DFT results

With rev-vdW-DF2, we obtain for Co(CO)(NO) adsorbed on Co/Si-terminated CoSi(100) a smallest bond length between Co of the adsorbate and Si of the surface of 2.20 Å, a shortest bond from adsorbate Co to surface Co of 2.40 Å, a smallest bond length between N of the adsorbate and Co of the surface of 1.81 Å, a d(Co–C) in the adsorbate of 1.77 Å, a d(C–O) in the adsorbate of 1.15 Å and a d(Co–N) in the adsorbate of 1.79 Å.

With rev-vdW-DF2, we obtain for Co(NO) adsorbed on the Si-terminated CoSi2(111) surface a smallest bond length between Co of the adsorbate and Si of the surface of 2.34 Å, a shortest bond from adsorbate Co to surface Co of 2.65 Å, a d(Co–N) in the adsorbate of 1.64 Å and a d(N–O) in the adsorbate of 1.16 Å.